Calculated properties

compound; case; method; remark; core-level Ir 4f7/2 binding energy (from the Fermi level, calibrated to one measured line) [eV]; core-level Ir 4f7/2 binding-energy shift (relative to the substrate's own line) [eV]
(111) surface of iridium with 25% of its fcc hollows occupied by oxygen in a 2×2 superstructure; "surface Ir atom (bonded to 9 Ir, and to Cl of the adsorbate; 1.2 Å below the adsorbate-free surface's top heavy atom; one of 2 alike) beside reacted PCl3 (split into Cl2P (on Ir and O) and Cl (on Ir)), coverage 0.98 per nm²"; RPBE ΔSCF on r2SCAN+rVV10 geometries; "its lab check passed, but had no case like this; other products may be lower"; 60.44; -0.36